Simulation summary

According to HSE06 ΔSCF on r2SCAN+rVV10 geometries, a C atom (in C3H6O2; bonded to 2 O and C, and to Si of the surface) of reacted EtCOOH (inserted into a surface Si-Si bond) on Si(100)-(2×1) with the dangling bond of every dimer atom saturated by one H (at a coverage of 0.85/nm²) (remark: other products may be lower) has a C 1s binding energy (referenced to the vacuum level of the adsorbate-free surface, calibrated to one measured line) of 291.92 eV.
According to PBEsol ΔSCF on r2SCAN+rVV10 geometries, a C atom (in C4H4; bonded to H and C, and to 3 W of the surface) of reacted thiophene (split into C4H4 (on W) and S (on W)) on clean W(110) (at a coverage of 0.88/nm²) (remark: its lab check passed, but had no case like this; other products may be lower) has a BE(C 1s) relative to the Fermi edge with single-line experimental calibration of 283.93 eV.
At the r2SCAN ΔSCF on r2SCAN+rVV10 geometries level, a C atom (in a molecule with no bond to the surface; bonded to 3 H and C; 0.5 Å below the adsorbate-free surface's top heavy atom) of intact adsorbed GaEt3 on amorphous SiO2 surface at a coverage of 4.1 OH per nm² (at a coverage of 0.69/nm²) (remark: its lab check passed, but had no case like this; one small patch, and a learned potential made the glass; the surface is metastable, as it has a lower form) shows a C 1s binding energy (referenced to the vacuum level of the adsorbate-free surface, calibrated to one measured line) of 289.88 eV.
At the HSE06 ΔSCF on r2SCAN+rVV10 geometries level, a C atom (in CH3Cl2Si; bonded to 3 H and Si) of reacted SiMeCl3 (split into CH3Cl2Si (on O) and Cl (with no bond to the surface)) on amorphous Al2O3 with 7.2 OH per nm² (coverage 0.90 per nm²) (remark: its lab check passed, but had no case like this; one small patch, and a learned potential made the glass; the surface is metastable, as it has a lower form; other products may be lower) shows a C 1s binding energy (referenced to the vacuum level of the adsorbate-free surface, calibrated to one measured line) of 289.62 eV.
According to PBEsol ΔSCF on r2SCAN+rVV10 geometries, a C atom (in CH3; bonded to 3 H, and to 3 Ru of the surface) of reacted AlHMe2 (split into CH4Al (on O and Ru) and CH3 (on Ru)) on (0001) face of ruthenium with 25% of its hcp hollows filled by oxygen in a 2×2 superstructure (at a coverage of 0.99/nm²) (remark: its lab check passed, but had no case like this; other products may be lower) has a BE(C 1s) relative to the Fermi edge with single-line experimental calibration of 284.04 eV.
At the RPBE ΔSCF on r2SCAN+rVV10 geometries level, a C atom (bonded to H, O and 2 C) of intact adsorbed iPrOH on distorted, bare (100) slab of cubic TaN (at a coverage of 0.65/nm²) (remark: its lab check passed, but had no case like this; the thin slab distorts; the surface is metastable, as it has a lower form; the slab is probably too thin, so it may be 0.4 eV off; the hole is probably overscreened in this small cell) shows a BE(C 1s) relative to the Fermi edge with single-line experimental calibration of 287.69 eV.
According to PBEsol ΔSCF on r2SCAN+rVV10 geometries, a C atom (bonded to 3 H and Si; one of 3 alike) of intact adsorbed SiMe3(OEt) on amorphous HfO2 surface at a coverage of 6.7 OH per nm² (at a coverage of 0.84/nm²) (remark: its lab check passed, but had no case like this; one small patch, and a learned potential made the glass) has a C 1s binding energy (referenced to the vacuum level of the adsorbate-free surface, calibrated to one measured line) of 288.79 eV.
At the RPBE ΔSCF on r2SCAN+rVV10 geometries level, a C atom (bonded to 2 H, O and C) of intact adsorbed EtOH on clean Mo(110) (at a coverage of 0.89/nm²) shows a BE(C 1s) relative to the Fermi edge with single-line experimental calibration of 286.65 eV.
At the r2SCAN ΔSCF on r2SCAN+rVV10 geometries level, a C atom (bonded to H and 2 C; C-C 1.39 Å) of intact adsorbed pyridine on bare AlN(10-10) (coverage 1.08 per nm²) (remark: its lab check passed, but had no case like this; less sure, as electrons probably drifted into a level that the hole pulls down) shows a C 1s binding energy (referenced to the vacuum level of the adsorbate-free surface, calibrated to one measured line) of 291.16 eV.
According to PBEsol ΔSCF on r2SCAN+rVV10 geometries, a C atom (bonded to 2 C and N) of intact adsorbed aniline on pristine NiAl(110) (at a coverage of 1.08/nm²) (remark: its lab check passed, but had no case like this) has a BE(C 1s) relative to the Fermi edge with single-line experimental calibration of 285.87 eV.
According to r2SCAN ΔSCF on r2SCAN+rVV10 geometries, a C atom (in C11H22HfN3; bonded to H and 2 C) of reacted HfCp(NMe2)3 (split into C11H22HfN3 (on Al and Ru) and H (on Ru)) on pristine RuAl(110) (at a coverage of 1.00/nm²) (remark: its lab check passed, but had no case like this; other products may be lower) has a BE(C 1s) relative to the Fermi edge with single-line experimental calibration of 283.78 eV.
According to RPBE ΔSCF on r2SCAN+rVV10 geometries, a C atom (bonded to 2 H and 2 C; C-C 1.50 Å) of gaseous 1-ethylcyclopentadiene (EtCpH) (one molecule in free space) has a C 1s ionization potential (IP, relative to vacuum, aligned to one experimental line) of 290.61 eV and a ΔBE(C 1s) vs. gas-phase CH4 (reference C bonded to 4 H) of -0.23 eV.
According to r2SCAN ΔSCF on r2SCAN+rVV10 geometries, a C atom (bonded to 3 H and C; 0.9 Å above the adsorbate-free surface's top heavy atom) of intact adsorbed Si(OEt)4 on bare amorphous InGaZnO4 (coverage 0.86 per nm²) (remark: its lab check passed, but had no case like this; one small patch, and a learned potential made the glass; at best metastable, as a reacted form is lower) has a C 1s binding energy (referenced to the vacuum level of the adsorbate-free surface, calibrated to one measured line) of 290.79 eV.
At the PBEsol ΔSCF on r2SCAN+rVV10 geometries level, a C atom (bonded to 3 H and C; 1.8 Å above the adsorbate-free surface's top heavy atom) of intact adsorbed C2H6 on 0.25 ML O(fcc)/Ir(111)-(2×2) (at a coverage of 0.98/nm²) shows a BE(C 1s) relative to the Fermi edge with single-line experimental calibration of 283.46 eV.
At the PBEsol ΔSCF on r2SCAN+rVV10 geometries level, a C atom (in C2H5; bonded to 2 H and C, and to Ga of the surface) of reacted ZnEt2 (split into C2H5Zn (on As) and C2H5 (on Ga)) on pristine GaAs(110) (at a coverage of 0.74/nm²) (remark: its lab check passed, but had no case like this; other products may be lower) shows a C 1s binding energy (referenced to the vacuum level of the adsorbate-free surface, calibrated to one measured line) of 288.23 eV.
According to PBEsol ΔSCF on r2SCAN+rVV10 geometries, a C atom (bonded to 2 H, O and C) of intact adsorbed EtOH on Si-terminated bare CoSi2(111) surface (outermost trilayer Si-Co-Si) (at a coverage of 0.91/nm²) (remark: its lab check passed, but had no case like this) has a BE(C 1s) relative to the Fermi edge with single-line experimental calibration of 286.76 eV.
At the PBEsol ΔSCF on r2SCAN+rVV10 geometries level, a C atom (bonded to H, O and 2 C) of intact adsorbed iPrOH on clean Rh(111) (at a coverage of 1.01/nm²) shows a BE(C 1s) relative to the Fermi edge with single-line experimental calibration of 286.04 eV.
According to HSE06 ΔSCF on r2SCAN+rVV10 geometries, a C atom (bonded to 3 C and Ga; one of 3 alike) of gaseous tris(tert-butyl)gallium (Ga(tBu)3) (one molecule in free space) (remark: its lab check passed, but lacked some of these elements) has a C 1s ionization potential (IP, relative to vacuum, aligned to one experimental line) of 289.57 eV and a ΔBE(C 1s) vs. gas-phase CH4 (reference C bonded to 4 H) of -1.27 eV.
According to r2SCAN ΔSCF on r2SCAN+rVV10 geometries, a C atom (in C3H9Si; bonded to 3 H and Si; one of 3 alike) of the adsorbed product of the step SiMe3(NMe2) → SiMe3* + NMe2* on pristine MgO(100) (at a coverage of 0.71/nm²) (remark: its lab check passed, but had no case like this; the product may have lower forms) has a C 1s binding energy (referenced to the vacuum level of the adsorbate-free surface, calibrated to one measured line) of 288.45 eV.
According to r2SCAN ΔSCF on r2SCAN+rVV10 geometries, a C atom (in C11H24HfN3; bonded to 3 H and N; one of 6 alike) of reacted HfCp(NMe2)3 (turned into C11H24HfN3 (with H from the slab, on O)) on hydroxylated anatase TiO2(001), with 4.7 terminal OH per nm² (coverage 0.78 per nm²) (remark: its lab check passed, but had no case like this; the real surface's full reconstruction is left out; other products may be lower) has a C 1s binding energy (referenced to the vacuum level of the adsorbate-free surface, calibrated to one measured line) of 290.58 eV.